{"formula": "amorphous InGaZnO_x (In/Ga/Zn molar ratio 4/2/3)", "case": "metal with a share of the trapped electrons at an O vacancy holding one H (charge -1; with two electrons trapped on metals)", "xc": "r²SCAN", "remark": "such values missed their lab check; a learned potential made the glass; most sites may ionize in a larger cell; most sites are probably less stable than at charge +1", "size of the quadrupole coupling C_Q of ⁶⁷Zn (mean over 5 sites where that is Zn) [MHz]": 16.1, "size of the quadrupole coupling C_Q of ⁶⁷Zn (lowest of 5 sites where that is Zn) [MHz]": 11.5, "size of the quadrupole coupling C_Q of ⁶⁷Zn (highest of 5 sites where that is Zn) [MHz]": 26.4, "scatter (1σ) of the size of the quadrupole coupling C_Q of ⁶⁷Zn (over 5 sites where that is Zn) [MHz]": 6.0}